Computed values

formula & space group & system & functional & remark & electron affinity (EA) [eV] \\
\hline
barium strontium silicide (BaSrSi) & Pnma & (100) face, 8.4-Å-thick slab & HISS+SOC & - & 1.61 \\
Sr2ZnPAs(110) surface & Cmc2_1 & 16.3-Å-thick slab & HISS & - & 1.63 \\
Cd4HgSe5 & I-4m2 & (100) surface, 8.6 Å film & mBEEF & - & 4.51 \\
Pt2Se3Te & P2/m & 2D slab, layer number N = 1 & BEEF-vdW & - & 4.99 \\
wolframite-type GaTaO4(010) surface & P2/c & 11.2-Å-thick slab & PBEsol & - & 4.38 \\
MgZn2S2Se(100) surface & Imm2 & 5.8-Å-thick slab & PBEsol & - & 3.51 \\
barium hafnium oxide (Ba2HfO4) & I4/mmm & (001) face, 6.7-Å-thick slab & PBEsol & doubtful & 1.16 \\
silver cadmium aluminum telluride (AgCdAlTe3) & Cm & (010) face, 8.9-Å-thick slab & HISS+SOC & - & 3.43 \\
ScCuSSe(110) surface & C2/m & 10.7-Å-thick slab & PBEsol & - & 4.21 \\
niobium nitride (NbN) & I4_1md & (110) face, 7.1-Å-thick slab & LAK & - & 2.60 \\
silver indium selenide (AgInSe2) & R-3m & (11-20) face, 3.9-Å-thick slab & PBEsol & - & 3.58 \\
yttrium nickel zinc oxide (Y2NiZnO6) & R-3 & (11-20) face, 8.1-Å-thick slab & vdW-DF2 & - & 6.16 \\
magnesium zinc selenide (MgZnSe2) & Pmc2_1 & (010) face, 21.3-Å-thick slab & HSE06 & - & 3.49 \\
Zr2TiS4Se2 & Cm & 2D slab, thickness of 2 layers & HSE03 & doubtful & 5.28 \\
barium vanadium oxide (Ba2V2O7) & C2/m & (110) face, 18.5-Å-thick slab & vdW-DF3-opt2 & - & 2.39 \\
potassium titanium fluoride (K2TiF5) & Immm & (100) face, 9.9-Å-thick slab & PBEsol & - & 1.67 \\
Ca2AsH(001) surface & P4/nmm & 8.1-Å-thick slab & r2SCAN & - & 1.29 \\
BaSrMgAs2 & Cmc21 & (100) surface, 9.0 Å film & vdW-DF-cx & - & 2.29 \\
SiAsS & P-1 & sheet, 1 layer & HSE03 & - & 3.64 \\
iron fluoride (FeF2) & - & (001) slab, about 10 Å thick, with chlorine in place of the outermost fluorine & HSE06 & doubtful: the result may owe much to the strain of another method's geometry & 3.66 \\
In3Ga5Se4S4 & Pm & 2D slab, layer number N = 1 & r2SCAN+D3(BJ) & doubtful & 3.94 \\
hafnium sulfide (HfS2) & - & 2D slab & r2SCAN & - & 5.04 \\
Li2CdSiS4(100) surface & I-4 & 5.6-Å-thick slab & r2SCAN & - & 2.77 \\
Si2Te2I & P-1 & 2D slab, layer number N = 1 & PBEsol+D3(BJ) & - & 3.09 \\
cadmium mercury zinc sulfide (CdHgZnS3) & P2_1 & (100) face, 18.1-Å-thick slab & r2SCAN & - & 4.48 \\
calcium gold nitride (Ca2AuN) & Cmcm & (110) face, 6.8-Å-thick slab & r2SCAN & - & 2.26 \\
intermetallic CaHgSn(11-20) surface & P6_3mc & 9.6-Å-thick slab & r2SCAN+SOC & - & 3.49 \\
Li2ZnGeO4(110) surface & Pmn2_1 & 8.2-Å-thick slab & vdW-DF2 & - & 3.47 \\
indium gallium arsenide (In3GaAs4) & P3m1 & (11-20) face, 6.3-Å-thick slab & HISS+SOC & - & 4.09 \\
LaTeSe2O(101) surface & P4/nmm & 7.9-Å-thick slab & HSE06 & - & 3.98 \\
lead tin sulfide (Pb2SnS3) & Imm2 & (100) face, 8.3-Å-thick slab & r2SCAN & - & 3.36 \\
Cd2OSe(110) surface & I-42d & 7.9-Å-thick slab & r2SCAN+D4 & - & 4.66 \\